Calculated properties

Within r²SCAN, the In vacancy (VIn) in Ga1 In1 O4 Zn1 in P2/m (Ga and Zn ordered in rows, charge -3, on the In site with 6 O at 2.15 to 2.21 Å, atom: Zn with 5 O at 1.88 to 2.39 Å, 3.5 Å from the defect) is found to have a Zn Bader charge q (ground state) of 1.32 e and a Bader charge difference Δq of Zn (defective minus pristine crystal) of -0.01 e.
The N–Sn complex (NO–SnZn) in wurtzite ZnO (defect charge of +1) was studied in r²SCAN, where its average Bader charge of 4 Zn atoms 3.5 Å from the defect center equals 1.27 e, its average Bader charge of 2 O atoms 3.8 Å from the defect center equals -1.27 e and its average Bader charge of 2 O atoms 4.0 Å from the defect center equals -1.27 e.